According to LAK ΔSCF on r2SCAN geometries, an O atom (neighbours Ga at 1.86 Å (which has 4 O), Zn at 1.95 Å (4 O), Zn at 2.00 Å (3 O), Zn at 2.24 Å (4 O); 2.69 Å from the defect) at an O vacancy (charge 0; the missing O was bonded to 4 Zn; nearest metals Zn at 1.6 Å, Zn at 1.7 Å, Zn at 1.8 Å, Zn at 1.9 Å and Zn at 2.7 Å) in amorphous In-Ga-Zn oxide (In:Ga:Zn = 1:3:6) (remark: not checked against measurements; a learned potential made the glass) has an oxygen 1s core-level binding energy minus its mean value in the film without defects of -0.13 eV.